When Co on La's site in hexagonal La2O3 (space group P-3m1) (charge +3, spin 5/2, about Cs symmetry, nucleus: La with 7 O at 2.34 to 2.72 Å, 3.99 Å from the atom with the most spin, mean of 2 alike) is calculated with HSE (remark: hardly checked against measurements for such a metal; a lower, rearranged state exists; the isotropic part lacks core polarization), the ¹³⁹La Fermi contact hyperfine coupling is 3.48 MHz and the b(¹³⁹La) (A∥ = a_iso + 2b) is 1.02 MHz. We ran r2SCAN-D4/SMD//B3LYP-D4 on Si(OH)F₂–OSiH₃ + H₃O⁺(aq) (Si–O acid hydrolysis, SiO₂ cluster model) (1 extra explicit H2O, etchant concentration 1 mol/L, stepwise via adduct) (remark: this method missed its lab check; with so few waters the barrier may be far off) and found that its maximum Gibbs energy rise from the reactants or any minimum to a later transition state at 25 °C is 104.1 kJ mol⁻¹ and its log₁₀(k_TST/s⁻¹) per bond (25 °C, [etchant] = 1 M) is -5.4. We ran ωB97M-V/C-PCM//B3LYP-D4 on the splitting of the Si–H bond of the silicon-mimicking cluster SiH₂(SiH₃)-H by a water molecule with H₃PO₄ assisting in aqueous media (1 M etchant, +3 explicit H2O, direct reaction, no adduct formed) (remark: this method missed its lab check) and found that its maximum Gibbs energy rise from the reactants or any minimum to a later transition state at 25 °C is 146.8 kJ mol⁻¹ and its log₁₀(k_TST/s⁻¹) per bond (25 °C, [etchant] = 1 M) is -12.9. When a freestanding (111)-oriented Hf₀.₅Zr₀.₅O₂ thin film 6 cation layers thick, cut from the ferroelectric orthorhombic Pca2_1 phase (polar axis c, Hf and Zr in alternate planes, with 1 × (OH⁻ added on the positive face and H⁺ added on the negative face), doped with 2 N for O and 1 O vacancy per 45 Å² cell, dopants in the outermost cation layer at the polarization's negative face) is calculated with r2SCAN on r2SCAN+rVV10 geometries (remark: the same calculation in r2SCAN+rVV10 missed its lab check; includes a lasting rearrangement of the host), the ΔE_seg referenced to the centre of the slab (negative favours segregation) is -0.767 eV per N. We ran r2SCAN+rVV10 on the reaction O-Zr(NEt2)3* + H2O → O-Zr(NEt2)2(OH)* + HNEt2 (co-reactant's ligand exchange; following O-H* + Zr(NEt2)4 → O-Zr(NEt2)3* + HNEt2; the grafted Zr is bonded to two O of the surface) on hydroxylated m-ZrO₂(1̄11) surface with 4.5 nm⁻² of bridging OH (simulation box cross-sectional area: 1.33 nm2) and found that its highest occupied level of the slab relative to the vacuum level before the reaction is -4.70 eV, its vacuum-referenced LUMO level of the slab prior to the reaction is -1.72 eV and its Δμ⊥ per cell (TS minus unreacted surface, positive toward vacuum) is -0.07 e Å. We ran HSE06-D3//r2SCAN+rVV10 on RuCp2 adsorbed on bare zinc-blende ZnS(110) (coverage 0.82 per nm², intact) (remark: the same calculation in r2SCAN+rVV10 missed its lab check) and found that its Ead (negative values indicate attraction to the surface) is -0.81 eV. When C on the Si site adjacent to Al on the Si site in beta-silicon nitride (total magnetization (μB): 2 for q = +1, 1 for q = 0) is calculated with HISS (remark: the same atoms are lower as another defect; this method missed its lab check), the ε(+1/0) − Ev is 0.45 eV and the Ec − ε(+1/0) is 6.17 eV. When a free-standing brookite TiO₂ nanosheet with (010) faces and 6 cation layers (indexed with a = 9.2 Å, b = 5.4 Å, c = 5.1 Å, coverage of 2 HF per 47 Å² on each surface) is calculated with r2SCAN+rVV10 (remark: not checked against measurements; sensitive to the arrangement of H), the average bond length of OH bonded to 2 cations on the surface with the higher vacuum level is 1.99 Å and the average partial charge (Bader) on OH attached to 2 cations on the face where the vacuum level is higher is -0.59 e. When interstitial C next to a vacancy of Sc in ScSi (space group Cmcm) (in a hole beside the vacant site) is calculated with LAK + defect scattering theory (remark: not checked against measurements; probably only metastable against splitting into two defects), the direction-averaged residual resistivity per atomic percent in the dilute limit is 67.2 μΩ cm per at.%. We ran HSE on Ga on the Si site adjacent to antisite C on the Si sublattice in 4H-silicon carbide (4H polytype, charge 0, spin 1/2, on the hexagonal site of Si and the quasi-cubic site of Si, about Cs symmetry, nucleus: C with 1 C at 1.68 Å and 3 Si at 1.93 Å, 2.59 Å from the atom with the most spin) and found that its ¹³C isotropic hyperfine parameter a_iso is 22.8 MHz, its b(¹³C) (where A∥ = a + 2b) is 5.31 MHz, its spin density integrated over the atom's Voronoi cell is 0.047 electrons, its atomic s spin population ρs (PAW sphere) is 0.004 electrons and its local p-channel spin population (PAW-sphere projection) is 0.029 electrons. We ran GGA-PBEsol on layered hexagonal (held flat) GaN with In on 16.7% of the cation sites (clamped to the wurtzite phase's (0001) plane at -1% biaxial strain, one quasi-random Ga40In8N48 cell) (remark: not checked against measurements) and found that its unit-cell dimension a is 3.208 Å and its c is 5.359 Å. We ran HSE on In on the Hf site adjacent to C on the O site in monoclinic hafnium oxide (charge 0, spin 1/2, on the O site with 3 Hf at a mean 2.08 Å, about C1 symmetry, nucleus: C with 1 O at 1.45 Å, 1 In at 2.10 Å and 1 Hf at 2.24 Å, part of the defect and with the most spin) and found that its ¹³C hyperfine tensor eigenvalue with the smallest absolute value is 28.5 MHz, its intermediate-magnitude principal value of the ¹³C hyperfine tensor is 37.2 MHz, its ¹³C hyperfine principal value Azz (largest in magnitude) is 236 MHz and its core polarisation term of the ¹³C isotropic HFCC is -78.6 MHz. We ran GGA-PBEsol on the band of the rock of PH2 bonded to Ge (one mode per cell) at the reacting site after the step PH3(g) → PH2* + H* (at two bonded surface atoms (bare Ge and bare Ge)) on otherwise H-terminated Si(110) (computational cell 1.3 nm² in area) (remark: the product may have lower forms) and found that its harmonic frequency ω is 648 cm⁻¹. When N at the Σ3 (112)[1-10] symmetric tilt grain boundary in fcc Ir (interstitial, 2.76 solute atoms per nm²) is calculated with r²SCAN (remark: the solute changed the boundary's structure), the d_min(N-Ir) is 2.04 Å, the Bader charge of the N solute is -0.93 e and the dilation normal to the GB plane relative to the clean GB is 0.17 Å. When the reaction O-H* + Ni(acac)2 → O-Ni(acac)* + Hacac (first ligand exchange) on hydroxylated α-Al2O3(0001), with 15.3 bridging OH per nm² (1.37 nm² cell) is calculated with r2SCAN+rVV10 (remark: this method missed its lab check on barriers; a spin crossing wasn't calculated), the apparent activation energy (TS relative to the separated reactants) is -0.69 eV and the reverse barrier from the adsorbed products is 0.31 eV. When the band of the symmetric Si-H stretch of SiH3 bonded to Si (one mode per cell) at the reacting site after the step SiH4(g) → SiH3* + H* (at the two atoms of one dimer (bare Si and bare Si)) on 2×1 reconstruction of clean Si₀.₂₅Ge₀.₇₅(001) (computational cell 2.5 nm² in area) is calculated with r2SCAN+rVV10 (remark: not checked against measurements; the product may have lower forms), the out-of-plane IR intensity per cell is 8.4 km/mol. We ran LAK on r2SCAN geometries on an O atom (bonded to 4 In; 3.64 Å from the defect) at interstitial H (charge -1; as a hydroxyl; nearest metals In at 2.6 Å, In at 2.6 Å, Ga at 2.8 Å, Ga at 2.9 Å and In at 2.9 Å) in amorphous In-Ga oxide (In:Ga = 2:1) (remark: such values missed their lab check; a learned potential made the glass; it may ionize in a larger cell; metals trap two of the electrons, and in HSE06 such forms are almost never as stable as charge +1; includes a lasting rearrangement of the glass) and found that its ¹⁷O quadrupolar coupling constant C_Q is -1.51 MHz. We ran r2SCAN+rVV10 on the removal of one surface atom as GeCl2(g) on Ge(100) 2×1 with both atoms of every dimer bearing one H, and Cl in place of 3.1 H per nm² (periodic surface cell, 1.28 nm² in area) (remark: not checked against measurements; an upper bound) and found that its lowest removal energy found among the sites, with any ligands supplied by the surface is 4.16 eV. We ran r2SCAN+rVV10 on the reaction Mn(HCOO)2* → Mn vacancy + Mn(HCOO)2(g) at a top Mn atom (originally bonded to 5 Cl) on (101̄4) MnCl₂ surface (periodic surface cell, 1.58 nm² in area) (remark: not checked against measurements) and found that its etch product desorption energy is 2.95 eV. When Be migration by the vacancy mechanism in Ni3Si (space group Pm-3m) (on Ni's site, paired with a vacancy of Ni) is calculated with RPBE on r2SCAN geometries (remark: not checked against measurements), the impurity–vacancy binding energy (positive if attractive) is 0.03 eV. When an O vacancy with added NH near the interface of amorphous Al2O3 on bixbyite In2O3(001) (0.0 Å into the bixbyite In2O3 from interface 1) is calculated with HSE (remark: one site in one model; a metastable level; the glass itself may hold the carrier; involves a charge at which the stack's own anions bond to each other; this method missed its lab check), the charge-transition level (+2/+1) above the valence band edge of bixbyite In₂O₃ is 0.89 eV. When one N2 molecule in vitreous GeSe (static geometry at the minimum-energy site of one simulation cell, centre 3.34 Å from the closest atom of the guest-free glass, closest contact N···Ge = 3.35 Å) is calculated with r2SCAN+rVV10 (remark: a learned potential made the glass), the net charge of the molecule from Bader analysis is -0.05 e, the molecular bond distance d_mol is 1.113 Å, the max. glass-atom displacement is 0.19 Å and the distortion energy of the glass matrix is 0.02 eV. We ran r2SCAN+rVV10 on rev-vdW-DF2 geometries on an ordered monolayer of the phosphonic acid C4H11O3P (R-PO(OH)2 → RPO3H* + ½ H2, R = butyl) on adsorbate-free RuAl(110) (remark: this kind of calculation missed its lab check; r2SCAN+rVV10's magnetism here may be an artefact) and found that its coverage Γ with the lowest energy per adsorbed molecule (3.19 or 3.99) is 3.19 molecules/nm². We ran HSE on an O-substituted two-Si-backed N dangling bond in the interface region of Si₂N₂O on Si(001) (4.6 Å deep in a-Si₂N₂O, measured from interface 1) (remark: one site in one model; not checked against measurements) and found that its reaction energy for passivation exchanging atoms with gas-phase O₂ and N₂, Fermi level at mid-gap of Si, exothermic negative is -4.09 eV.